Simulation summary

CCSD(T)//ωB97X-D3(BJ) run on the gas-phase dissociative electron attachment e⁻ + P(SiMe3)Cl2 → P(SiMe3)Cl + Cl⁻ (remark: not checked against measurements) finished: E_th (thermochemical, 0 K) = -0.19 eV
r2SCAN+rVV10 run on single Co adatom on Cu(111) with 0.25 ML Mg substituted into the top layer (remark: the added element's arrangement is assumed) finished: d_min(adatom–Cu) at the lowest-energy adsorption site = 2.37 angstrom, h_ad at the global-minimum site (zero at the clean surface's outermost atom) = 1.13 angstrom, net atomic charge from Bader analysis at the most stable site = -0.19 e, unsigned Hirshfeld spin moment of the adatom in its ground-state adsorption site = 2.04 μ_B